Simulation summary

| Crystal | Space group | Case | Method | Remark | Result |
|---|---|---|---|---|---|
| Al₃Fe₂O₁₂Y₃ garnet | - | 300 K | r2SCAN+U | - | frequency below which heat is carried in 100 nm grains (50%) 72 cm-1; frequency below which heat is carried in 100 nm grains (90%) 229 cm-1 |
| indium tellurate | P321 | In self-interstitial, in the growth regime where the defect forms most readily | r2SCAN with HSE06 band edges | further charges may be stable | formation energy with Fermi level in mid gap 0.49 eV |
| tungsten oxide tetrafluoride | I4 | - | r2SCAN+rVV10 | - | rms displacement along one axis at 298 K (W) 0.099 Å; rms displacement along one axis at 298 K (O) 0.127 Å; rms displacement along one axis at 298 K (F) 0.139 Å |
| AuFe₂Pt₉ | P4/mmm | - | r2SCAN + SOC | - | magnetic anisotropy constant -0.71 MJ/m³; magnetic anisotropy energy -0.40 meV per magnetic atom |
| Sn₂Ta₃Ti₃ | R32 | - | r²SCAN | - | Curie Weiss temperature 84 K |
| BBa₃O₃P | P6₃/mmc | substitutional N on the O site | r2SCAN with HSE06 band edges | further charges may be stable | transition level above valence band (0/-1) 0.53 eV |
| ZrAuIn2 | P4/mmm | - | r²SCAN | - | field gradient Vzz (Au) 18.3 ×10²¹ V/m²; field gradient's asymmetry (Au) 0.00 |
| Ir₂MnW | P4/mmm | 193Ir Mössbauer spectrum | r²SCAN | - | quadrupole splitting (Ir) -1.08 mm/s; field gradient Vzz (Ir) -6.49 ×10²¹ V/m²; field gradient's asymmetry (Ir) 0.69 |